DFT results

diamond cubic Si, platinum–fluorine defect pair (Pt_Si–F_i), charge 0, spin 1/2, about Cs symmetry, nucleus: Si with 1 F at 1.85 Å, 1 Pt at 2.25 Å and 2 Si at 2.34 Å, 2.25 Å from the atom with the most spin by DD-PBE0 on HSE06 geometries (remark: sensitive to the k-mesh) → net spin on the atom (in its Voronoi cell) 0.022 electrons
monoclinic HfO2 in P2_1/c, monoclinic, lanthanum–vacancy defect pair (La_Hf–V_O), charge 0, spin 1/2, on the O site with 3 Hf at a mean 2.08 Å, about C1 symmetry, nucleus: Hf with 6 O at 2.01 to 2.24 Å, 3.57 Å from the atom with the most spin by DFT-HSE06 → net spin on the atom (in its Voronoi cell) 0.231 electrons, net s spin on the atom (in its PAW sphere) 0.003 electrons, net p spin on the atom (in its PAW sphere) 0.008 electrons, net d spin on the atom (in its PAW sphere) 0.107 electrons
4H-SiC in P63mc, interstitial W, 4H polytype, charge +1, spin 1/2, about C3v symmetry, nucleus: Si with 4 C at 1.86 to 1.89 Å, 4.93 Å from the atom with the most spin, mean of 3 alike by DD-PBE0 on HSE06 geometries → net spin on the atom (in its Voronoi cell) 0.003 electrons